DFT results

1. Cs2Sn3Br8 in C2/m: r²SCAN+rVV10 Br 4p-band center vs. VBM (occupied states) -2.16 eV
2. Ag2HgGeTe3S in Cm: r²SCAN+rVV10 S 3p-band center vs. VBM (occupied states) -3.39 eV